- Sc8Ag2Sn (C2/m): DFT-r2SCAN largest spin moment within a sphere 0.28 μB